Computed values

At the PET-MAD-S 1.6 (machine-learned potential) level, LuNi2Si2 (I4/mmm) (-2% biaxial strain in the (001) plane) shows a strain-induced change in total energy of 7.162 meV/atom and a half-trace of the in-plane stress tensor (compression negative) of -4.148 GPa. According to Stillinger-Weber (force field), ordered Cd<sub>0.5</sub>Hg<sub>0.5</sub>Se (P-4m2) (-0.5% (001) biaxial strain) has a strain-induced change in total energy of 0.338 meV/atom and a half-trace of the in-plane stress tensor (compression negative) of -0.396 GPa. At the LDA level, Ba<sub>2</sub>TiVS<sub>6</sub> (P-3m1) (+0.75% (11-20) biaxial strain) shows a strain-induced change in total energy of 0.887 meV/atom and a half-trace of the in-plane stress tensor (compression negative) of 0.964 GPa. At the MACE-MPA-0 (machine-learned potential) level, Ni6CuAl (P4/mmm) (+5.4% shear strain between [001] and [110]) shows a strain-induced change in total energy of 12.63 meV/atom and a shear stress of 6.673 GPa. According to MACE-MPA-0+D3(BJ) (machine-learned potential), Y<sub>4</sub>AsO<sub>4</sub>Cl (P2/m) (uniaxial strain ∥ [010]: +0.5%) has a strain-induced change in total energy of 0.152 meV/atom and a uniaxial stress σ (positive in tension) of 0.569 GPa. At the r²SCAN level, a sheet of GeS2 (+3% uniaxial strain in its plane, at right angles to a shortest lattice vector, other dimensions held) shows a strain-induced change in total energy of 9.300 meV/atom and a 2D uniaxial stress σ (positive in tension) of 2.398 N/m. According to PET-OMat-S (machine-learned potential), Sr<sub>2</sub>HfSnO<sub>6</sub> (I4/m) (biaxially strained by +3% in the (001) plane, cell otherwise fixed) has a strain-induced change in total energy of 23.77 meV/atom and a half-trace of the in-plane stress tensor (compression negative) of 8.565 GPa. At the GGA-PBE level, InGaAlSb3 (P3m1) (-2% uniaxial strain along [1-100]) shows a strain-induced change in total energy of 2.409 meV/atom and a uniaxial stress σ (positive in tension) of -1.250 GPa.